Calculated properties

compound & space group & functional & result \\
\hline
LaPd2Si3 & I4/mmm & r²SCAN & plasma energy ħω_p 4.19 eV; r.m.s. Fermi speed 5.16 ×10⁵ m/s; electrical resistivity times electron MFP 15.2 ×10⁻¹⁶ Ω m²; minimum plasma frequency 2.59 eV; maximum plasma energy ħω_p 4.80 eV; resistivity scaling figure of merit ρλ for the best axis 11.8 ×10⁻¹⁶ Ω m² \\
Ca2PtAu3Al4 & P-4m2 & r²SCAN & plasma energy ħω_p 5.05 eV; r.m.s. Fermi speed 6.68 ×10⁵ m/s; electrical resistivity times electron MFP 13.6 ×10⁻¹⁶ Ω m²; minimum plasma frequency 3.26 eV; maximum plasma energy ħω_p 5.74 eV; resistivity scaling figure of merit ρλ for the best axis 10.6 ×10⁻¹⁶ Ω m² \\
La2NiGeN & P21/m & r²SCAN & plasma energy ħω_p 2.24 eV; r.m.s. Fermi speed 3.01 ×10⁵ m/s; electrical resistivity times electron MFP 32.0 ×10⁻¹⁶ Ω m²; minimum plasma frequency 1.11 eV; maximum plasma energy ħω_p 3.46 eV; resistivity scaling figure of merit ρλ for the best axis 14.2 ×10⁻¹⁶ Ω m² \\
CaZnSi & P63/mmc & r²SCAN & plasma energy ħω_p 1.54 eV; r.m.s. Fermi speed 3.61 ×10⁵ m/s; electrical resistivity times electron MFP 92.3 ×10⁻¹⁶ Ω m²; minimum plasma frequency 1.22 eV; maximum plasma energy ħω_p 1.67 eV; resistivity scaling figure of merit ρλ for the best axis 91.5 ×10⁻¹⁶ Ω m² \\
Pd9CuAg2 & P4/mmm & r²SCAN & plasma energy ħω_p 5.78 eV; r.m.s. Fermi speed 4.26 ×10⁵ m/s; electrical resistivity times electron MFP 7.99 ×10⁻¹⁶ Ω m²; minimum plasma frequency 5.61 eV; maximum plasma energy ħω_p 5.86 eV; resistivity scaling figure of merit ρλ for the best axis 7.89 ×10⁻¹⁶ Ω m² \\
MgZn4Ga4 & I4/mmm & r²SCAN & plasma energy ħω_p 9.53 eV; r.m.s. Fermi speed 13.1 ×10⁵ m/s; electrical resistivity times electron MFP 7.50 ×10⁻¹⁶ Ω m²; minimum plasma frequency 9.51 eV; maximum plasma energy ħω_p 9.55 eV; resistivity scaling figure of merit ρλ for the best axis 7.29 ×10⁻¹⁶ Ω m² \\
Pd2Au & I4/mmm & r²SCAN & plasma energy ħω_p 5.78 eV; r.m.s. Fermi speed 4.10 ×10⁵ m/s; electrical resistivity times electron MFP 7.87 ×10⁻¹⁶ Ω m²; minimum plasma frequency 5.39 eV; maximum plasma energy ħω_p 5.96 eV; resistivity scaling figure of merit ρλ for the best axis 7.33 ×10⁻¹⁶ Ω m² \\
Ag2In & C2/c & r²SCAN & plasma energy ħω_p 7.53 eV; r.m.s. Fermi speed 12.1 ×10⁵ m/s; electrical resistivity times electron MFP 10.9 ×10⁻¹⁶ Ω m²; minimum plasma frequency 7.40 eV; maximum plasma energy ħω_p 7.70 eV; resistivity scaling figure of merit ρλ for the best axis 10.5 ×10⁻¹⁶ Ω m² \\
ScMgCuAu & F-43m & r²SCAN & plasma energy ħω_p 5.98 eV; r.m.s. Fermi speed 6.77 ×10⁵ m/s; electrical resistivity times electron MFP 9.61 ×10⁻¹⁶ Ω m² \\
Nb2Ni5Te6 & P-1 & r²SCAN & plasma energy ħω_p 1.52 eV; r.m.s. Fermi speed 2.10 ×10⁵ m/s; electrical resistivity times electron MFP 50.1 ×10⁻¹⁶ Ω m²; minimum plasma frequency 0.49 eV; maximum plasma energy ħω_p 2.22 eV; resistivity scaling figure of merit ρλ for the best axis 25.4 ×10⁻¹⁶ Ω m² \\
NiAs-type iron mononitride & - & r²SCAN & plasma energy ħω_p 2.53 eV; r.m.s. Fermi speed 2.83 ×10⁵ m/s; electrical resistivity times electron MFP 23.8 ×10⁻¹⁶ Ω m²; minimum plasma frequency 2.42 eV; maximum plasma energy ħω_p 2.75 eV; resistivity scaling figure of merit ρλ for the best axis 21.9 ×10⁻¹⁶ Ω m² \\
Sr3TiTaO7 & Imm2 & r²SCAN+U & plasma energy ħω_p 2.34 eV; r.m.s. Fermi speed 5.13 ×10⁵ m/s; electrical resistivity times electron MFP 51.0 ×10⁻¹⁶ Ω m²; minimum plasma frequency 0.30 eV; maximum plasma energy ħω_p 3.12 eV; resistivity scaling figure of merit ρλ for the best axis 26.5 ×10⁻¹⁶ Ω m² \\
Cu3Zn7 & C2/m & r²SCAN & plasma energy ħω_p 9.09 eV; r.m.s. Fermi speed 14.1 ×10⁵ m/s; electrical resistivity times electron MFP 8.60 ×10⁻¹⁶ Ω m²; minimum plasma frequency 8.86 eV; maximum plasma energy ħω_p 9.22 eV; resistivity scaling figure of merit ρλ for the best axis 8.30 ×10⁻¹⁶ Ω m² \\
BaAg2In4 & Cmmm & r²SCAN & plasma energy ħω_p 5.55 eV; r.m.s. Fermi speed 9.48 ×10⁵ m/s; electrical resistivity times electron MFP 16.0 ×10⁻¹⁶ Ω m²; minimum plasma frequency 3.59 eV; maximum plasma energy ħω_p 6.63 eV; resistivity scaling figure of merit ρλ for the best axis 11.9 ×10⁻¹⁶ Ω m² \\
Ag2SbAsS4 & Imma & r²SCAN & plasma energy ħω_p 0.46 eV; r.m.s. Fermi speed 2.62 ×10⁵ m/s; electrical resistivity times electron MFP 662 ×10⁻¹⁶ Ω m²; minimum plasma frequency 0.35 eV; maximum plasma energy ħω_p 0.59 eV; resistivity scaling figure of merit ρλ for the best axis 435 ×10⁻¹⁶ Ω m² \\
Fe13Co3 & P4/mmm & r²SCAN & plasma energy ħω_p 5.80 eV; r.m.s. Fermi speed 5.62 ×10⁵ m/s; electrical resistivity times electron MFP 10.9 ×10⁻¹⁶ Ω m²; minimum plasma frequency 5.78 eV; maximum plasma energy ħω_p 5.83 eV; resistivity scaling figure of merit ρλ for the best axis 10.8 ×10⁻¹⁶ Ω m² \\
Cu9Al2Ge & P4/mmm & r²SCAN & plasma energy ħω_p 7.45 eV; r.m.s. Fermi speed 9.77 ×10⁵ m/s; electrical resistivity times electron MFP 8.97 ×10⁻¹⁶ Ω m²; minimum plasma frequency 7.14 eV; maximum plasma energy ħω_p 7.60 eV; resistivity scaling figure of merit ρλ for the best axis 8.61 ×10⁻¹⁶ Ω m² \\
TiNi6Ge & P4/mmm & r²SCAN & plasma energy ħω_p 2.25 eV; r.m.s. Fermi speed 2.75 ×10⁵ m/s; electrical resistivity times electron MFP 30.2 ×10⁻¹⁶ Ω m²; minimum plasma frequency 2.19 eV; maximum plasma energy ħω_p 2.37 eV; resistivity scaling figure of merit ρλ for the best axis 27.6 ×10⁻¹⁶ Ω m² \\
Ce3W2N6 & I4/mmm & r²SCAN & plasma energy ħω_p 2.21 eV; r.m.s. Fermi speed 2.59 ×10⁵ m/s; electrical resistivity times electron MFP 32.1 ×10⁻¹⁶ Ω m²; minimum plasma frequency 1.11 eV; maximum plasma energy ħω_p 2.59 eV; resistivity scaling figure of merit ρλ for the best axis 24.6 ×10⁻¹⁶ Ω m² \\
WMnAl2 & P4mm & r²SCAN & plasma energy ħω_p 3.04 eV; r.m.s. Fermi speed 4.42 ×10⁵ m/s; electrical resistivity times electron MFP 23.9 ×10⁻¹⁶ Ω m²; minimum plasma frequency 1.71 eV; maximum plasma energy ħω_p 3.52 eV; resistivity scaling figure of merit ρλ for the best axis 18.0 ×10⁻¹⁶ Ω m² \\
YPdSi3 & I4mm & r²SCAN & plasma energy ħω_p 5.22 eV; r.m.s. Fermi speed 7.75 ×10⁵ m/s; electrical resistivity times electron MFP 15.4 ×10⁻¹⁶ Ω m²; minimum plasma frequency 3.40 eV; maximum plasma energy ħω_p 5.92 eV; resistivity scaling figure of merit ρλ for the best axis 12.5 ×10⁻¹⁶ Ω m² \\
Mg2FeNi5B2 & P4/mbm & r²SCAN & plasma energy ħω_p 4.11 eV; r.m.s. Fermi speed 3.77 ×10⁵ m/s; electrical resistivity times electron MFP 12.5 ×10⁻¹⁶ Ω m²; minimum plasma frequency 3.28 eV; maximum plasma energy ħω_p 5.41 eV; resistivity scaling figure of merit ρλ for the best axis 8.00 ×10⁻¹⁶ Ω m² \\
SrLaGa4 & Immm & r²SCAN & plasma energy ħω_p 2.52 eV; r.m.s. Fermi speed 3.87 ×10⁵ m/s; electrical resistivity times electron MFP 32.6 ×10⁻¹⁶ Ω m²; minimum plasma frequency 1.74 eV; maximum plasma energy ħω_p 3.08 eV; resistivity scaling figure of merit ρλ for the best axis 23.6 ×10⁻¹⁶ Ω m² \\
ZrNbGa6 & P4/mmm & r²SCAN & plasma energy ħω_p 3.39 eV; r.m.s. Fermi speed 6.55 ×10⁵ m/s; electrical resistivity times electron MFP 28.9 ×10⁻¹⁶ Ω m²; minimum plasma frequency 3.08 eV; maximum plasma energy ħω_p 3.54 eV; resistivity scaling figure of merit ρλ for the best axis 26.5 ×10⁻¹⁶ Ω m² \\